DFT results

| Crystal | Space group | Case | Functional | Electron affinity [eV] |
|---|---|---|---|---|
| CuV$_{2}$O$_{6}$ (copper metavanadate) | P-1 | (110) facet, film 9.6 angstroms in thickness | WC | 7.46 |
| Ag$_{3}$Te | Pm-3m | (311) facet, film 7.7 angstroms in thickness | r²SCAN+SOC | 4.89 |
| TlI$_{3}$ (thallium(I) triiodide) | Pnma | (001) facet, film 14.4 angstroms in thickness | DFT-PBEsol | 4.49 |
| AlLiP$_{2}$S$_{6}$ | - | 2D sheet | hybrid DFT (HSE06) | 3.24 |
| thenardite-type cadmium orthosilicate | - | (001) facet, film 14.8 angstroms in thickness | r²SCAN+D3(BJ)-ATM | 5.07 |
| Al$_{3}$InP$_{2}$Sb$_{2}$ | P3m1 | (11-20) facet, film 8.3 angstroms in thickness | DFT (r2SCAN) | 3.77 |
| Nb2Mo2O11 | R-3m | sheet, 2 layers | mTASK | 5.79 |
| Ge$_{9}$C | R3m | (11-20) facet, film 3.9 angstroms in thickness | hybrid DFT (HSE06) | 4.21 |